Simulation summary

Crystal & Space group & Theory & Remark & E$_{mix}$ (ref. Rb$_2$NaBi and Rb$_2$NaAs, both P63/mmc) [meV per atom] \\
\hline
rubidium sodium bismuth arsenide (Rb$_8$Na$_4$Bi$_3$As) & Imm2, orthorhombic & hybrid DFT (HSE06) & doubtful: it includes the strain energy of another functional's geometry & 7.735 \\